Simulation summary

| crystal | symmetry | system | theory | remark | result | measured |
|---|---|---|---|---|---|---|
| Hg₃CdGa₂S₂Cl₆ | P-1, No. 2 | - | HSEsol | - | static dielectric constant 9.9 | - |
| SrPb₄Te₅ | Immm, No. 71 | - | r²SCAN+rVV10 | - | calculated band gap 1.40 eV | - |
| HfSn(BO₃)₂ | R-3, No. 148 | - | HSE06 | without LO-TO splitting | highest zone-center phonon frequency 1264 cm⁻¹ | - |
| Sn₃Te₂Se | P3m1, No. 156 | - | r²SCAN+rVV10 | - | density 6.34 g/cm³; energy above competing phases 19 meV/atom; cohesive energy 3.35 eV/atom | - |
| Ra₂U₂O₇ | Imma, No. 74 | - | r²SCAN+U | - | net magnetic moment 0.00 μB per atom | - |
| CoCuSi₄ | R-3m, No. 166 | spin-orbit: if heavy | r²SCAN with the coupling to phonons | - | Sommerfeld coefficient γ in r2SCAN, with any correction for spin-orbit coupling 5.25 mJ/(mol K²) | - |
| ZnIn₂O₂F₄ | P4₂/mnm, No. 136 | - | r²SCAN+rVV10 | - | density 5.86 g/cm³; energy above competing phases 92 meV/atom; cohesive energy 4.15 eV/atom | - |
| AlBN2 | P2 | - | r2SCAN | - | static dielectric constant 8.6 | - |
| Sr₃PdO₄ | Pbam, No. 55 | - | r2SCAN | - | density 5.44 g/cm³; energy above competing phases 171 meV/atom; cohesive energy 4.89 eV/atom | - |
| Cu2B2Se3S | C2 | (210) surface | r2SCAN | - | surface energy 0.39 J/m² | - |
| RaSr₂PbTe₄ | Cmmm, No. 65 | temperature: 600, bands: hse06, doping: 21 | r²SCAN's bands fitted to HSE06's (with spin-orbit coupling) | - | band gap of the bands used, in HSE06 with spin-orbit coupling, negative for an overlap 2.15 eV | - |
| PaS | Fm-3m | - | r2SCAN | - | density 10.40 g/cm³; energy above competing phases -83 meV/atom; cohesive energy 6.40 eV/atom; states at Fermi level 1.92 per eV per atom | - |
| WC-type vanadium nitride | - | - | linear response in r²SCAN | - | electron-phonon coupling λ 0.06 | VN (Fm-3m): electron–phonon coupling constant 0.54 (by McMillan's formula, Coulomb parameter 0.11) |
| HgAlSbTe | Pmm2, No. 25 | - | HSE06 with spin-orbit coupling | - | spin splitting at the conduction edge in HSE06 54 meV; linear coefficient of the conduction edge's spin splitting in HSE06 2.91 eV Å; share of Rashba's pattern in the conduction edge's spins in HSE06 49 %; share of the conduction edge's spins on one axis in HSE06 100 %; overall share of the conduction edge's spins on one axis in HSE06 100 %; valley splitting of the valence edge in HSE06 0.000 meV | - |
| Y₅As₄Se | I4/m, No. 87 | spin-orbit: if heavy | r2SCAN | - | resistivity at 300 K of a square wire 8 nm wide in r2SCAN, with any correction for spin-orbit coupling 39.8 μΩ cm | - |
| β-platinum(II) iodide | - | - | AMSET without the carriers' screening of phonons (r²SCAN's bands fitted to HSE06's, with spin-orbit coupling) | - | Seebeck coefficient with 10¹⁹ electrons per cm³ at 900 K by AMSET -543 μV/K; rate at which polar phonons scatter electrons in the pure crystal at 900 K 102.1 per ps | - |